Relaxed structures from a DFT study of Sb on Ga's site in GaP (F-43m)

They can include metastable forms and reference structures, such as a clean host or a free molecule. Learned potentials proposed many of the starting structures, and made any amorphous part.

A periodic cell (Ga127P128Sb, charge +2), relaxed in r2SCAN:
256
Lattice="-10.9039 10.9039 10.9039 10.9039 -10.9039 10.9039 10.9039 10.9039 -10.9039" pbc="T T T"
Ga 10.854 8.125 -8.125
Ga 8.125 10.854 -8.125
P 6.81 6.811 -6.811
P 12.275 6.805 -6.805
P 9.537 9.538 -6.793
P 6.805 12.275 -6.805
Ga 5.446 5.447 -5.447
Ga 10.896 5.442 -5.442
Ga 8.163 8.163 -5.432
Ga 5.442 10.897 -5.442
P 6.816 4.089 -4.089
P 12.267 4.087 -4.087
P 4.088 6.817 -4.089
P 9.541 6.812 -4.083
P 6.811 9.541 -4.083
P 4.087 12.267 -4.087
Ga 5.465 2.725 -2.725
Ga 10.902 2.725 -2.725
Ga 16.335 2.741 -2.741
Ga 8.177 5.449 -2.721
Ga 2.724 5.465 -2.725
Ga 13.624 5.455 -2.727
Ga 5.448 8.177 -2.721
Ga 10.901 8.176 -2.718
Ga 2.725 10.902 -2.725
Ga 8.176 10.901 -2.719
Ga 5.455 13.624 -2.727
Ga 2.74 16.336 -2.741
P 1.442 1.443 -1.443
P 6.823 1.364 -1.364
P 12.264 1.363 -1.363
P 17.696 1.366 -1.366
P 4.098 4.099 -1.372
P 9.542 4.089 -1.362
P 14.987 4.092 -1.363
P 1.363 6.823 -1.364
P 6.816 6.817 -1.364
P 12.266 6.815 -1.361
P 4.088 9.542 -1.362
P 9.54 9.541 -1.361
P 1.363 12.265 -1.363
P 6.815 12.266 -1.361
P 4.091 14.987 -1.363
P 1.365 17.697 -1.366
Sb 0 0 0
Ga 5.477 0 0
Ga 10.903 0 0
Ga 16.33 0 0
Ga 8.185 2.728 0.003
Ga 13.622 2.728 -0.003
Ga 2.778 2.779 0.05
Ga -0.001 5.477 0
Ga 5.461 5.462 0.007
Ga 10.903 5.452 0
Ga 2.727 8.185 0.003
Ga 8.178 8.179 0.002
Ga -0.001 10.904 0
Ga 5.451 10.904 0
Ga 2.727 13.622 -0.003
Ga -0.001 16.33 0
P 1.443 -1.443 1.443
P 6.823 -1.364 1.364
P 12.264 -1.363 1.363
P 17.696 -1.366 1.366
P -1.444 1.443 1.443
P 4.11 1.366 1.366
P 9.543 1.363 1.363
P 14.984 1.364 1.364
P 1.365 4.111 1.366
P 6.82 4.092 1.363
P 12.265 4.089 1.362
P -1.365 6.823 1.364
P 4.091 6.821 1.363
P 9.541 6.815 1.361
P 1.363 9.543 1.363
P 6.815 9.541 1.361
P -1.364 12.265 1.363
P 4.088 12.265 1.362
P 1.363 14.985 1.364
P -1.367 17.697 1.366
Ga 5.465 -2.725 2.725
Ga 10.902 -2.725 2.725
Ga 16.335 -2.741 2.741
Ga 8.185 0.003 2.728
Ga 13.622 -0.003 2.728
Ga 5.471 2.741 2.741
Ga 10.905 2.725 2.725
Ga 16.342 2.725 2.725
Ga 13.63 5.449 2.72
Ga -2.725 5.465 2.725
Ga 2.74 5.472 2.741
Ga 8.183 5.455 2.726
Ga 0.002 8.185 2.728
Ga 5.455 8.183 2.727
Ga 10.906 8.176 2.718
Ga -2.726 10.902 2.725
Ga 2.725 10.906 2.725
Ga 8.176 10.907 2.718
Ga -0.003 13.622 2.728
Ga 5.448 13.63 2.721
Ga -2.741 16.336 2.741
Ga 2.724 16.343 2.725
Ga 2.778 0.05 2.779
Ga 0.049 2.779 2.779
P 6.816 -4.089 4.089
P 12.267 -4.087 4.087
P 4.098 -1.372 4.099
P 9.542 -1.362 4.089
P 14.987 -1.363 4.092
P 1.365 1.366 4.111
P 6.82 1.363 4.092
P 12.265 1.362 4.089
P -1.372 4.099 4.099
P 4.092 4.093 4.093
P 9.54 4.087 4.087
P 14.991 4.089 4.089
P -4.089 6.817 4.089
P 1.362 6.821 4.092
P 6.814 6.815 4.087
P 12.266 6.812 4.083
P -1.363 9.542 4.089
P 4.087 9.54 4.087
P 9.539 9.54 4.081
P -4.088 12.267 4.087
P 1.362 12.265 4.089
P 6.811 12.267 4.083
P -1.363 14.987 4.092
P 4.088 14.991 4.089
Ga 5.446 -5.447 5.447
Ga 10.896 -5.442 5.442
Ga 8.177 -2.721 5.449
Ga 13.63 2.721 5.449
Ga -5.447 5.447 5.447
Ga 10.911 5.442 5.442
Ga -2.721 8.177 5.449
Ga 8.179 8.179 5.439
Ga -5.443 10.896 5.442
Ga 5.442 10.911 5.442
Ga 2.72 13.63 5.449
Ga 2.724 -2.725 5.465
Ga 13.624 -2.727 5.455
Ga -0.001 0 5.477
Ga 5.461 0.007 5.462
Ga 10.903 0 5.452
Ga -2.725 2.725 5.465
Ga 2.74 2.741 5.472
Ga 8.183 2.727 5.455
Ga 0.007 5.462 5.462
Ga 5.457 5.457 5.457
Ga 2.726 8.183 5.455
Ga -0.001 10.904 5.452
Ga -2.727 13.624 5.455
P 6.81 -6.811 6.811
P 12.275 -6.805 6.805
P 4.088 -4.089 6.816
P 9.541 -4.083 6.812
P 1.363 -1.364 6.823
P 6.816 -1.363 6.816
P 12.266 -1.361 6.815
P -1.364 1.364 6.823
P 4.091 1.363 6.82
P 9.541 1.362 6.815
P -4.089 4.089 6.817
P 1.362 4.092 6.82
P 6.814 4.087 6.815
P 12.266 4.083 6.812
P -6.811 6.811 6.811
P -1.364 6.816 6.817
P 4.087 6.815 6.815
P 9.532 6.805 6.805
P -4.084 9.541 6.812
P 1.361 9.541 6.815
P 6.805 9.532 6.805
P -6.806 12.275 6.805
P -1.362 12.266 6.815
P 4.083 12.267 6.812
Ga 10.854 -8.125 8.125
Ga 10.953 8.125 8.125
Ga -8.126 10.854 8.125
Ga 8.125 10.954 8.125
Ga 8.163 -5.432 8.163
Ga 5.448 -2.72 8.177
Ga 10.901 -2.718 8.176
Ga 2.727 0.003 8.185
Ga 8.178 0.002 8.179
Ga 0.002 2.728 8.185
Ga 5.455 2.727 8.183
Ga 10.906 2.718 8.176
Ga -2.721 5.449 8.177
Ga 8.179 5.439 8.179
Ga 2.726 5.455 8.183
Ga -5.433 8.163 8.163
Ga 0.001 8.179 8.179
Ga 5.438 8.179 8.179
Ga -2.719 10.901 8.176
Ga 2.718 10.907 8.176
P 9.537 -6.793 9.538
P 6.811 -4.083 9.541
P 4.088 -1.362 9.542
P 9.54 -1.361 9.541
P 1.363 1.363 9.543
P 6.815 1.361 9.541
P -1.363 4.089 9.542
P 4.087 4.087 9.54
P 9.539 4.081 9.54
P -4.084 6.812 9.541
P 1.361 6.815 9.541
P 6.805 6.805 9.532
P -6.793 9.538 9.538
P -1.361 9.541 9.541
P 4.08 9.54 9.54
P 9.46 9.461 9.461
Ga 8.124 -8.125 10.854
Ga 5.442 -5.442 10.896
Ga 2.725 -2.725 10.902
Ga 8.176 -2.718 10.901
Ga -0.001 0 10.904
Ga 5.451 0 10.904
Ga -2.726 2.725 10.902
Ga 2.725 2.725 10.906
Ga 8.176 2.718 10.907
Ga -5.443 5.442 10.896
Ga 5.442 5.442 10.911
Ga -0.001 5.452 10.904
Ga -8.126 8.125 10.854
Ga -2.719 8.176 10.901
Ga 2.718 8.176 10.906
Ga 8.125 8.125 10.954
P 6.805 -6.805 12.275
P 4.087 -4.087 12.267
P 1.363 -1.363 12.265
P 6.815 -1.361 12.266
P -1.364 1.363 12.265
P 4.088 1.362 12.265
P -4.088 4.087 12.267
P 1.362 4.089 12.265
P 6.811 4.083 12.266
P -6.806 6.805 12.275
P -1.362 6.815 12.266
P 4.083 6.812 12.266
Ga 5.455 -2.727 13.624
Ga 2.727 -0.003 13.622
Ga -0.003 2.728 13.622
Ga 5.448 2.721 13.63
Ga 2.72 5.449 13.63
Ga -2.727 5.455 13.624
P 4.091 -1.363 14.987
P 1.363 1.364 14.985
P -1.363 4.092 14.987
P 4.088 4.089 14.991
Ga 2.74 -2.741 16.336
Ga -0.001 0 16.33
Ga -2.741 2.741 16.336
Ga 2.724 2.725 16.343
P 1.365 -1.366 17.697
P -1.367 1.366 17.697

A periodic cell (Ga127P128Sb, charge +1, net moment 1 μB), relaxed in r2SCAN:
256
Lattice="-10.9039 10.9039 10.9039 10.9039 -10.9039 10.9039 10.9039 10.9039 -10.9039" pbc="T T T"
Ga 10.878 8.126 -8.125
Ga 8.125 10.879 -8.125
P 6.812 6.813 -6.813
P 12.272 6.792 -6.791
P 9.538 9.539 -6.802
P 6.79 12.274 -6.791
Ga 5.449 5.45 -5.449
Ga 10.899 5.436 -5.435
Ga 8.169 8.17 -5.44
Ga 5.434 10.9 -5.435
P 6.817 4.09 -4.09
P 12.266 4.081 -4.08
P 4.089 6.819 -4.09
P 9.54 6.813 -4.085
P 6.811 9.541 -4.085
P 4.079 12.267 -4.08
Ga 5.461 2.727 -2.727
Ga 10.901 2.721 -2.721
Ga 16.343 2.734 -2.733
Ga 2.726 5.462 -2.727
Ga 8.178 5.451 -2.722
Ga 13.625 5.452 -2.724
Ga 5.45 8.179 -2.722
Ga 10.901 8.177 -2.722
Ga 2.72 10.902 -2.721
Ga 8.176 10.902 -2.722
Ga 5.451 13.626 -2.724
Ga 2.733 16.344 -2.733
P 1.491 1.492 -1.49
P 6.818 1.364 -1.363
P 12.265 1.361 -1.361
P 17.706 1.365 -1.364
P 4.111 4.112 -1.369
P 9.54 4.088 -1.361
P 14.988 4.091 -1.362
P 1.363 6.819 -1.363
P 6.822 6.823 -1.363
P 12.265 6.815 -1.362
P 4.087 9.541 -1.361
P 9.542 9.543 -1.362
P 1.36 12.266 -1.36
P 6.814 12.266 -1.362
P 4.09 14.989 -1.362
P 1.364 17.707 -1.365
Ga 5.465 0 0.001
Ga 10.903 0 0.001
Ga 16.341 0 0.001
Sb 21.805 -0.001 -0.001
Ga 8.18 2.727 0.002
Ga 13.625 2.727 -0.001
Ga 2.777 2.779 0.026
Ga -0.001 5.466 0.001
Ga 5.467 5.468 0.004
Ga 10.903 5.452 0.001
Ga 2.726 8.181 0.002
Ga 8.182 8.183 0.002
Ga -0.001 10.904 0.001
Ga 5.451 10.904 0.001
Ga 2.726 13.626 -0.001
Ga -0.001 16.342 0.001
P 6.818 -1.364 1.364
P 12.265 -1.361 1.362
P 17.706 -1.365 1.365
P 4.1 1.365 1.366
P 9.54 1.361 1.362
P 14.987 1.364 1.364
P 1.364 4.101 1.366
P 6.817 4.091 1.363
P 12.265 4.088 1.363
P -1.365 6.819 1.364
P 4.09 6.818 1.363
P 9.541 6.815 1.363
P 1.36 9.541 1.362
P 6.814 9.542 1.363
P -1.362 12.266 1.362
P 4.087 12.266 1.363
P 1.363 14.989 1.364
P -1.366 17.707 1.365
P 1.491 -1.491 1.492
P -1.493 1.493 1.494
Ga 5.461 -2.727 2.728
Ga 10.901 -2.721 2.722
Ga 16.343 -2.734 2.734
Ga 8.18 0.001 2.728
Ga 13.625 -0.001 2.728
Ga 5.463 2.734 2.735
Ga 10.904 2.721 2.722
Ga 16.344 2.727 2.728
Ga -2.729 5.462 2.728
Ga 2.733 5.464 2.735
Ga 8.18 5.452 2.725
Ga 13.628 5.451 2.723
Ga 0 8.181 2.728
Ga 5.451 8.181 2.725
Ga 10.904 8.177 2.723
Ga -2.722 10.902 2.722
Ga 2.72 10.905 2.722
Ga 8.176 10.905 2.723
Ga -0.003 13.626 2.728
Ga 5.45 13.629 2.723
Ga -2.735 16.344 2.734
Ga 2.726 16.345 2.728
Ga 2.777 0.025 2.779
Ga 0.024 2.779 2.779
P 6.817 -4.091 4.091
P 12.266 -4.081 4.081
P 4.111 -1.37 4.113
P 9.54 -1.362 4.089
P 14.988 -1.362 4.092
P 1.364 1.365 4.102
P 6.817 1.362 4.092
P 12.265 1.362 4.089
P -1.371 4.113 4.113
P 4.089 4.091 4.091
P 9.539 4.08 4.081
P 14.988 4.09 4.091
P -4.092 6.819 4.091
P 1.361 6.818 4.092
P 6.812 6.813 4.086
P 12.265 6.813 4.086
P -1.363 9.541 4.089
P 4.079 9.54 4.081
P 9.539 9.54 4.085
P -4.082 12.267 4.081
P 1.361 12.266 4.089
P 6.811 12.266 4.086
P -1.364 14.989 4.092
P 4.089 14.989 4.091
Ga 10.899 -5.436 5.436
Ga 10.906 5.435 5.436
Ga 8.175 8.176 5.442
Ga -5.437 10.9 5.436
Ga 5.434 10.907 5.436
Ga 5.449 -5.45 5.45
Ga 2.726 -2.727 5.463
Ga 8.178 -2.723 5.452
Ga 13.625 -2.725 5.453
Ga -0.001 0 5.467
Ga 5.467 0.003 5.469
Ga 10.903 0 5.453
Ga -2.729 2.727 5.463
Ga 2.733 2.734 5.464
Ga 8.18 2.725 5.453
Ga 13.628 2.722 5.452
Ga -5.451 5.45 5.45
Ga 0.002 5.469 5.469
Ga 5.453 5.454 5.455
Ga -2.724 8.179 5.452
Ga 2.724 8.181 5.453
Ga -0.001 10.904 5.453
Ga -2.726 13.626 5.453
Ga 2.721 13.629 5.452
P 6.812 -6.813 6.814
P 12.272 -6.792 6.793
P 4.089 -4.091 6.819
P 9.54 -4.086 6.813
P 1.363 -1.364 6.82
P 6.822 -1.364 6.824
P 12.265 -1.362 6.816
P -1.365 1.364 6.82
P 4.09 1.362 6.819
P 9.541 1.362 6.816
P -4.092 4.09 6.819
P 1.361 4.091 6.819
P 6.812 4.085 6.814
P 12.265 4.085 6.813
P -6.815 6.813 6.814
P -1.365 6.823 6.824
P 4.084 6.813 6.814
P 9.533 6.791 6.791
P -4.087 9.541 6.813
P 1.361 9.542 6.816
P 6.79 9.534 6.792
P -6.793 12.274 6.792
P -1.364 12.266 6.816
P 4.084 12.266 6.813
Ga 10.878 -8.126 8.127
Ga 10.927 8.125 8.125
Ga -8.127 10.879 8.126
Ga 8.124 10.928 8.126
Ga 8.169 -5.44 8.171
Ga 5.45 -2.723 8.18
Ga 10.901 -2.723 8.177
Ga 2.726 0.001 8.182
Ga 8.181 0.001 8.183
Ga 0 2.727 8.182
Ga 5.451 2.725 8.182
Ga 10.904 2.722 8.178
Ga 8.175 5.441 8.177
Ga -2.724 5.451 8.18
Ga 2.724 5.452 8.182
Ga -5.441 8.17 8.17
Ga 0 8.183 8.183
Ga 5.44 8.176 8.177
Ga -2.724 10.902 8.177
Ga 2.721 10.905 8.177
P 9.408 9.409 9.41
P 9.538 -6.803 9.54
P 6.811 -4.086 9.542
P 4.087 -1.362 9.542
P 9.542 -1.363 9.543
P 1.36 1.361 9.542
P 6.814 1.362 9.542
P -1.363 4.088 9.542
P 4.079 4.08 9.541
P 9.539 4.085 9.541
P -4.087 6.813 9.542
P 1.361 6.815 9.542
P 6.79 6.791 9.534
P -6.804 9.539 9.539
P -1.364 9.543 9.543
P 4.084 9.54 9.541
Ga 8.125 -8.126 10.88
Ga 5.434 -5.436 10.901
Ga 2.72 -2.721 10.903
Ga 8.176 -2.723 10.903
Ga -0.001 0 10.904
Ga 5.451 0 10.904
Ga -2.722 2.721 10.903
Ga 2.72 2.721 10.906
Ga 8.176 2.722 10.906
Ga -5.437 5.436 10.901
Ga 5.434 5.435 10.908
Ga -0.001 5.452 10.904
Ga -8.127 8.126 10.88
Ga 8.124 8.125 10.929
Ga -2.724 8.177 10.903
Ga 2.721 8.177 10.906
P 6.79 -6.792 12.274
P 4.079 -4.081 12.268
P 1.36 -1.361 12.267
P 6.814 -1.362 12.267
P -1.362 1.361 12.267
P 4.087 1.362 12.267
P -4.082 4.081 12.268
P 1.361 4.088 12.267
P 6.811 4.085 12.267
P -6.793 6.792 12.274
P -1.364 6.815 12.267
P 4.084 6.813 12.267
Ga 5.451 -2.725 13.627
Ga 2.726 -0.001 13.627
Ga -0.003 2.727 13.627
Ga 5.45 2.722 13.629
Ga -2.726 5.452 13.627
Ga 2.721 5.451 13.629
P 4.09 -1.362 14.99
P 1.363 1.364 14.989
P -1.364 4.091 14.99
P 4.089 4.09 14.99
Ga 2.733 -2.734 16.345
Ga -0.001 0 16.342
Ga -2.735 2.734 16.345
Ga 2.726 2.727 16.346
P 1.364 -1.365 17.707
P -1.366 1.365 17.707

A periodic cell (Ga127P128Sb), relaxed in r2SCAN:
256
Lattice="-10.9039 10.9039 10.9039 10.9039 -10.9039 10.9039 10.9039 10.9039 -10.9039" pbc="T T T"
Ga 10.899 8.125 -8.125
Ga 8.125 10.9 -8.125
P 6.815 6.815 -6.815
P 12.271 6.78 -6.779
P 9.539 9.539 -6.811
P 6.779 12.271 -6.78
Ga 5.452 5.452 -5.452
Ga 10.903 5.429 -5.428
Ga 8.175 8.175 -5.446
Ga 5.428 10.904 -5.429
P 6.82 4.091 -4.091
P 12.267 4.074 -4.074
P 4.091 6.82 -4.091
P 9.541 6.813 -4.087
P 6.812 9.542 -4.087
P 4.074 12.267 -4.074
Ga 5.458 2.729 -2.729
Ga 10.902 2.717 -2.717
Ga 16.35 2.728 -2.728
Ga 2.729 5.458 -2.729
Ga 8.18 5.453 -2.724
Ga 13.628 5.45 -2.723
Ga 5.453 8.18 -2.724
Ga 10.903 8.178 -2.726
Ga 2.717 10.903 -2.717
Ga 8.177 10.904 -2.726
Ga 5.45 13.628 -2.723
Ga 2.728 16.351 -2.728
P 1.534 1.535 -1.535
P 6.815 1.364 -1.364
P 12.268 1.359 -1.359
P 17.714 1.365 -1.364
P 4.124 4.124 -1.367
P 9.54 4.088 -1.361
P 14.99 4.091 -1.362
P 1.363 6.815 -1.364
P 6.829 6.83 -1.363
P 12.265 6.816 -1.363
P 4.087 9.541 -1.361
P 9.544 9.545 -1.364
P 1.358 12.268 -1.359
P 6.815 12.266 -1.363
P 4.091 14.991 -1.362
P 1.364 17.715 -1.364
Sb 0.001 0.001 0
Ga 5.455 0 0
Ga 10.903 0 0
Ga 16.351 0 0
Ga 8.177 2.726 0.001
Ga 13.629 2.726 0
Ga 2.778 2.778 0.004
Ga -0.001 5.456 0
Ga 5.475 5.475 0
Ga 10.903 5.452 0
Ga 2.726 8.178 0.001
Ga 8.186 8.187 0.001
Ga 0 10.904 0
Ga 5.451 10.904 0
Ga 2.726 13.63 0
Ga -0.001 16.352 0
P 6.815 -1.364 1.364
P 12.268 -1.359 1.359
P 17.714 -1.365 1.365
P 4.092 1.364 1.365
P 9.539 1.359 1.359
P 14.992 1.364 1.364
P 1.364 4.093 1.365
P 6.816 4.091 1.363
P 12.266 4.088 1.362
P -1.364 6.815 1.364
P 4.091 6.817 1.362
P 9.542 6.816 1.363
P 1.358 9.539 1.359
P 6.815 9.542 1.363
P -1.359 12.268 1.359
P 4.087 12.267 1.362
P 1.363 14.992 1.364
P -1.365 17.715 1.365
P 1.533 -1.535 1.535
P -1.534 1.532 1.533
Ga 5.458 -2.729 2.729
Ga 10.902 -2.717 2.717
Ga 16.35 -2.729 2.729
Ga 8.177 0 2.727
Ga 13.629 0 2.727
Ga 5.456 2.728 2.729
Ga 10.904 2.717 2.718
Ga 16.349 2.729 2.729
Ga -2.73 5.458 2.729
Ga 2.728 5.457 2.728
Ga 8.179 5.451 2.724
Ga 13.627 5.453 2.724
Ga 0 8.178 2.727
Ga 5.45 8.18 2.724
Ga 10.904 8.178 2.726
Ga -2.718 10.903 2.717
Ga 2.717 10.905 2.718
Ga 8.177 10.904 2.726
Ga -0.001 13.63 2.726
Ga 5.453 13.628 2.724
Ga 2.729 16.349 2.729
Ga -2.729 16.351 2.729
Ga 2.777 0.003 2.778
Ga 0.003 2.778 2.778
P 6.819 -4.092 4.092
P 12.267 -4.074 4.074
P 4.123 -1.367 4.124
P 9.54 -1.362 4.088
P 14.99 -1.362 4.091
P 1.364 1.364 4.093
P 6.816 1.362 4.091
P 12.266 1.362 4.088
P -1.368 4.124 4.124
P 4.088 4.089 4.089
P 9.54 4.075 4.075
P 14.987 4.092 4.092
P -4.092 6.82 4.092
P 1.362 6.817 4.091
P 6.812 6.812 4.084
P 12.266 6.813 4.087
P -1.362 9.541 4.088
P 4.074 9.54 4.075
P 9.539 9.54 4.089
P -4.075 12.267 4.074
P 1.361 12.267 4.088
P 6.812 12.266 4.087
P -1.363 14.991 4.091
P 4.091 14.988 4.092
Ga 10.903 -5.429 5.429
Ga 10.903 5.429 5.429
Ga 8.174 8.175 5.446
Ga -5.429 10.904 5.429
Ga 5.428 10.904 5.429
Ga 5.452 -5.453 5.453
Ga 2.729 -2.729 5.459
Ga 8.18 -2.724 5.454
Ga 13.628 -2.724 5.451
Ga -0.001 0 5.456
Ga 5.474 0 5.475
Ga 10.903 0 5.452
Ga -2.73 2.729 5.459
Ga 2.728 2.728 5.457
Ga 8.179 2.724 5.451
Ga 13.627 2.724 5.454
Ga -5.453 5.452 5.453
Ga -0.001 5.475 5.475
Ga 5.451 5.451 5.452
Ga -2.725 8.18 5.454
Ga 2.723 8.18 5.451
Ga -0.001 10.904 5.452
Ga -2.724 13.628 5.451
Ga 2.724 13.628 5.453
P 6.815 -6.815 6.816
P 12.271 -6.78 6.78
P 4.091 -4.092 6.82
P 9.541 -4.087 6.813
P 1.363 -1.364 6.815
P 6.829 -1.364 6.83
P 12.265 -1.363 6.816
P -1.364 1.364 6.815
P 4.09 1.362 6.817
P 9.542 1.363 6.816
P -4.092 4.091 6.82
P 1.362 4.091 6.817
P 6.812 4.084 6.813
P 12.266 4.087 6.813
P -6.816 6.815 6.816
P -1.364 6.829 6.83
P 4.083 6.812 6.813
P 9.536 6.78 6.781
P -4.087 9.542 6.813
P 1.362 9.542 6.816
P 6.78 9.537 6.781
P -6.78 12.271 6.78
P -1.364 12.266 6.816
P 4.086 12.266 6.813
Ga 10.899 -8.125 8.125
Ga 10.907 8.126 8.127
Ga -8.126 10.9 8.126
Ga 8.125 10.908 8.126
Ga 8.175 -5.447 8.176
Ga 5.453 -2.724 8.18
Ga 10.903 -2.726 8.178
Ga 2.726 0 8.178
Ga 8.186 0.001 8.187
Ga 0 2.726 8.178
Ga 5.45 2.724 8.18
Ga 10.904 2.726 8.178
Ga 8.174 5.445 8.175
Ga -2.725 5.453 8.18
Ga 2.723 5.451 8.18
Ga -5.447 8.176 8.176
Ga 0 8.187 8.187
Ga 5.445 8.175 8.175
Ga -2.727 10.904 8.178
Ga 2.725 10.904 8.178
P 9.371 9.372 9.372
P 9.539 -6.811 9.54
P 6.812 -4.087 9.542
P 4.087 -1.362 9.541
P 9.544 -1.364 9.545
P 1.358 1.359 9.54
P 6.815 1.363 9.542
P -1.362 4.088 9.541
P 4.074 4.074 9.541
P 9.539 4.089 9.54
P -4.087 6.813 9.542
P 1.362 6.816 9.542
P 6.78 6.78 9.537
P -6.812 9.539 9.54
P -1.365 9.545 9.545
P 4.088 9.54 9.54
Ga 8.125 -8.126 10.9
Ga 5.428 -5.429 10.904
Ga 2.717 -2.717 10.903
Ga 8.177 -2.726 10.904
Ga 0 0 10.904
Ga 5.451 0 10.904
Ga -2.718 2.717 10.903
Ga 2.717 2.717 10.905
Ga 8.177 2.726 10.904
Ga -5.429 5.429 10.904
Ga 5.428 5.429 10.904
Ga -0.001 5.452 10.904
Ga -8.126 8.126 10.9
Ga 8.125 8.126 10.908
Ga -2.727 8.178 10.904
Ga 2.725 8.178 10.904
P 6.78 -6.78 12.271
P 4.074 -4.074 12.268
P 1.358 -1.359 12.269
P 6.815 -1.363 12.266
P -1.359 1.359 12.269
P 4.087 1.362 12.267
P -4.075 4.074 12.268
P 1.361 4.088 12.267
P 6.812 4.087 12.266
P -6.78 6.78 12.271
P -1.364 6.816 12.266
P 4.086 6.813 12.266
Ga 5.45 -2.724 13.628
Ga 2.726 0 13.63
Ga -0.001 2.726 13.63
Ga 5.453 2.724 13.628
Ga -2.724 5.451 13.628
Ga 2.724 5.453 13.628
P 4.091 -1.362 14.991
P 1.363 1.364 14.993
P -1.363 4.091 14.991
P 4.091 4.092 14.988
Ga 2.729 2.729 16.35
Ga 2.728 -2.728 16.351
Ga -0.001 0 16.352
Ga -2.729 2.728 16.351
P 1.364 -1.364 17.715
P -1.365 1.365 17.715
